Computed values

According to PBEsol ΔSCF on r2SCAN geometries, the Zn_Ga–Li_i center in GaAs (charge 0, atom: Li with 4 As at 2.46 to 2.53 Å, 1 Zn at 2.79 Å and 5 Ga at 2.88 to 2.95 Å, part of the defect) (remark: such values missed their lab check, which had only other elements; one k-point can split like atoms by about 0.3 eV; less sure, as charge may have moved towards the hole) has a Li 1s XPS chemical shift vs. Li on the Ga site (q = -2) of 2.44 eV.
At the r2SCAN ΔSCF level, the In_Zn–Li_Zn center in ZnO (charge 0, atom: Li with 4 O at 1.94 to 2.00 Å, part of the defect) (remark: such values missed their lab check, which had only other elements) shows a Li 1s XPS chemical shift vs. Li on the Zn site (q = -1) of 0.48 eV, an initial-state term of ΔEB(Li 1s) (reference: Li on the Zn site, defect charge -1) of 0.50 eV and a final-state relaxation contribution to the Li 1s BE shift (reference: Li on the Zn sublattice at charge -1) of -0.02 eV.
According to PBEsol ΔSCF on r2SCAN geometries, Li on Be's site next to a vacancy of O in wurtzite BeO (P63mc) (charge -1, atom: Li with 3 O at 1.83 to 1.85 Å, part of the defect) (remark: such values missed their lab check, which had only other elements) has a Li 1s XPS chemical shift vs. Li on the Be site (q = -1) of -0.03 eV.